{"formula": "A15 trimolybdenum silicide", "case": "Nb_Si defect, 1 out of 8", "xc": "r2SCAN", "density of states within about 0.4 eV of the Fermi level [states/eV per atom]": 0.524}
{"formula": "orthorhombic NbCoGe", "sg": "Pnma", "xc": "r2SCAN", "density of states within about 0.4 eV of the Fermi level [states/eV per atom]": 0.532}
{"formula": "hexagonal Co3Si", "sg": "P63/mmc", "case": "Ti_Co defect, 1 out of 18", "xc": "TM", "density of states within about 0.4 eV of the Fermi level [states/eV per atom]": 1.093}
{"formula": "monoclinic Ta2NbNi3Al6", "sg": "Cm", "xc": "LDA", "density of states within about 0.4 eV of the Fermi level [states/eV per atom]": 0.646}
{"formula": "rhombohedral PtAuBi2", "sg": "R-3m", "case": "v_Bi[0] defect, supercell size: 28 atoms", "xc": "HSE06", "density of states within about 0.4 eV of the Fermi level [states/eV per atom]": 0.393}
{"formula": "trigonal TaW4Mo", "sg": "P-3m1", "xc": "OFR2", "density of states within about 0.4 eV of the Fermi level [states/eV per atom]": 0.434}
{"formula": "tetragonal Ta2Nb2Mn", "sg": "I4/mmm", "case": "Ti_Ta defect, 1 out of 10", "xc": "r2SCAN", "density of states within about 0.4 eV of the Fermi level [states/eV per atom]": 0.891}
{"formula": "orthorhombic Pt3AgCu2Al2", "sg": "Pmmm", "case": "Pd_Cu defect, 1 out of 8", "xc": "HSE06", "density of states within about 0.4 eV of the Fermi level [states/eV per atom]": 0.188}
{"formula": "tetragonal TaV2Ge2", "sg": "P4/mbm", "xc": "r2SCAN", "density of states within about 0.4 eV of the Fermi level [states/eV per atom]": 0.708}
{"formula": "monoclinic Sc4Pt2CuZn", "sg": "C2/m", "xc": "optPBE-vdW", "density of states within about 0.4 eV of the Fermi level [states/eV per atom]": 0.673}
{"formula": "orthorhombic Ir4CuNi3", "sg": "Fmm2", "xc": "TM", "density of states within about 0.4 eV of the Fermi level [states/eV per atom]": 1.288}
{"formula": "cubic KCuF3 (potassium copper trifluoride)", "sg": "Pm-3m", "case": "v_Cu[0] defect, supercell size: 40 atoms", "xc": "HISS", "density of states within about 0.4 eV of the Fermi level [states/eV per atom]": 0.172}
{"formula": "tetragonal Sc2BiO", "sg": "P4/nmm", "case": "O_i[0] defect, supercell size: 32 atoms", "xc": "HSE06", "density of states within about 0.4 eV of the Fermi level [states/eV per atom]": 0.292}
{"formula": "monoclinic Hf2V2C3", "sg": "C2/m", "case": "Y_Hf defect, 1 out of 10", "xc": "HSE06", "density of states within about 0.4 eV of the Fermi level [states/eV per atom]": 0.268}
{"formula": "trigonal Mg4Au2Ag3", "sg": "P-3m1", "case": "Cd_Ag defect (14-fold site), 1 out of 12", "xc": "PBEsol", "remark": "doubtful", "density of states within about 0.4 eV of the Fermi level [states/eV per atom]": 0.261}
{"formula": "monoclinic Hf3Zr3NbN7", "sg": "Cm", "case": "Cl_N defect (site 5 of 7), 1 out of 21", "xc": "r2SCAN", "remark": "doubtful: the cell may not be fully relaxed", "density of states within about 0.4 eV of the Fermi level [states/eV per atom]": 0.338}
{"formula": "tetragonal SrRh2P2", "sg": "I4/mmm", "case": "S_P defect, 1 out of 10", "xc": "PBEsol", "density of states within about 0.4 eV of the Fermi level [states/eV per atom]": 0.551}
{"formula": "monoclinic Zr4ZnO2", "sg": "P21/m", "case": "Zn_i[0] defect, supercell size: 28 atoms", "xc": "HISS", "density of states within about 0.4 eV of the Fermi level [states/eV per atom]": 0.370}
{"formula": "tetragonal ScHf2Pt2", "sg": "P4/mbm", "case": "Mg_Sc defect, 1 out of 6", "xc": "HSE06", "density of states within about 0.4 eV of the Fermi level [states/eV per atom]": 0.602}
{"formula": "trigonal NiAg3In6", "sg": "P3m1", "case": "v_In[0] defect (next to 5 Ag and 6 In), supercell size: 30 atoms", "xc": "PBEsol", "density of states within about 0.4 eV of the Fermi level [states/eV per atom]": 0.337}
{"formula": "Ni2Ge", "sg": "P63/mmc", "case": "Ru substituting for Ge, 1 in 12", "xc": "HSE06", "remark": "doubtful: the cell isn't fully relaxed", "density of states within about 0.4 eV of the Fermi level [states/eV per atom]": 0.288, "spin polarisation near the Fermi level [%]": -14.08, "net spin moment of the cell [μB]": 12.54, "largest spin moment on one atom [μB]": 2.191}
{"formula": "cubic V6IrAl", "sg": "Pm-3", "case": "Ir_Al[0] defect, supercell size: 32 atoms", "xc": "PBEsol", "density of states within about 0.4 eV of the Fermi level [states/eV per atom]": 0.954}
{"formula": "D019 WIr3", "xc": "r2SCAN+SOC", "density of states within about 0.4 eV of the Fermi level [states/eV per atom]": 0.565}
{"formula": "W3Ge", "sg": "Pm-3n", "case": "neutral Ge-on-W antisite, 32-atom cell", "xc": "HSE06", "density of states within about 0.4 eV of the Fermi level [states/eV per atom]": 0.391}